First-principles data

* MgHg3ZnTe5 in Cm, Se substituting for Te (site 3 of 5), 1 in 15: r²SCAN substitution energy -0.1 eV
* ordered HgSe0.75Te0.25 in Pmn21, No. 31: HSE06 calculated widest gap near the Fermi level 0.251 eV, calculated gap between filled and empty levels 0.251 eV
* Ga3Al2As5 in I-4m2, Zn substituting for Ga (site 2 of 2), 1 in 9: HSE06 (remark: doubtful: it includes the strain energy of another functional's geometry) substitution energy 1.2 eV
* Pb2CdSeTe2 in Imm2, (010) surface, 6.2 Å film: MS-PBEl ionization potential 4.5 eV